First-principles data

cubic Ir [Fm-3m], (111) cleavage through a layer of substitutional Zr on Ir sites, Zr areal density 3.91 nm⁻², i.e. 1 per 4 in-plane primitive cells, uncharged cell, interlayer spacing 2.22 Å at the cut by r2SCAN+rVV10 on r2SCAN geometries (remark: not checked against measurements) -> rigid ΔW<sub>sep</sub> per Zr atom (doped minus pure crystal) -0.07 eV, ideal cleavage strength (rigid separation, estimated at the opening where the r2SCAN stress peaks) 42.4 GPa, relative change in cohesive strength vs. the pure crystal (estimated at the r2SCAN peak-stress separation) -5.9 %